Calculated properties

[B2GP-PLYP-D3(BJ)//ωB97X-D3(BJ)] dissociation of BHCl₂ into BCl₂ and H in the gas phase (remark: not checked against measurements): bond dissociation energy at 0 K = 4.38 eV
[ωB97M-V//ωB97X-D3(BJ)] gas-phase dissociation GaH(NMe2) → Ga(NMe2) + H (remark: not checked against measurements): bond dissociation energy at 0 K = 1.27 eV
[ωB97M-V//ωB97X-D3(BJ)] the gas-phase dissociation CFClBr2 → CClBr2 + F (remark: not checked against measurements): bond dissociation energy at 0 K = 4.50 eV
[PBE0-D3(BJ)//ωB97X-D3(BJ)] dissociation of WO(OH) into W(OH) and O in the gas phase (remark: not checked against measurements; a ground state's spin is unsure): bond dissociation energy at 0 K = 7.72 eV
[ωB97M-V//ωB97X-D3(BJ)] gas-phase dissociation SiH3(dmae) → SiH2(dmae) + H, dmae: 2-dimethylaminoethoxo (remark: not checked against measurements): bond dissociation energy at 0 K = 3.87 eV
[CCSD(T)//ωB97X-D3(BJ)] dissociation of MoFCl₂ into MoCl₂ and F in the gas phase (remark: not checked against measurements): bond dissociation energy at 0 K = 5.21 eV
[ωB97M-V//ωB97X-D3(BJ)] gas-phase dissociation TeH(OSiMe3) → TeH + OSiMe3 (remark: not checked against measurements): bond dissociation energy at 0 K = 2.58 eV
[B2GP-PLYP-D3(BJ)//ωB97X-D3(BJ)] gas-phase dissociation SH(NMe2) → SH + NMe2 (remark: not checked against measurements): bond dissociation energy at 0 K = 2.45 eV
[PBE0-D3(BJ)//ωB97X-D3(BJ)] the gas-phase dissociation CH2Br → CH2 + Br (remark: not checked against measurements): bond dissociation energy at 0 K = 3.46 eV
[CCSD(T)//ωB97X-D3(BJ)] gas-phase fragmentation of Al(OH₂) into atomic aluminum and H₂O (remark: not checked against measurements; a structure keeps a stray imaginary mode; the neutral has a lower form): bond dissociation energy at 0 K = 0.31 eV
[r2SCAN-D4//ωB97X-D3(BJ)] gas-phase dissociation ZrCp2Me2 → ZrCp2Me + CH3 (remark: not checked against measurements): bond dissociation energy at 0 K = 2.42 eV
[B2GP-PLYP-D3(BJ)//ωB97X-D3(BJ)] gas-phase fragmentation of Co(NH₂) into atomic cobalt and NH₂ (remark: not checked against measurements): bond dissociation energy at 0 K = 2.30 eV
[CCSD(T)//ωB97X-D3(BJ)] gas-phase dissociation Si(nPr) → Si + nPr (remark: not checked against measurements): bond dissociation energy at 0 K = 2.81 eV
[CCSD(T)//ωB97X-D3(BJ)] dissociation of WF₅Cl into WF₄Cl and F in the gas phase (remark: not checked against measurements; some of this molecule's thresholds have a large triples correction): bond dissociation energy at 0 K = 4.63 eV
[r2SCAN-D4//ωB97X-D3(BJ)] FeCl(CO)₄(g) dissociating to FeCl(CO)₃(g) and CO(g) (remark: not checked against measurements; a ground state's spin is unsure): bond dissociation energy at 0 K = 1.29 eV
[B2GP-PLYP-D3(BJ)//ωB97X-D3(BJ)] dissociation of GeF₂Cl₂ into GeF₂Cl and Cl in the gas phase (remark: not checked against measurements): bond dissociation energy at 0 K = 3.90 eV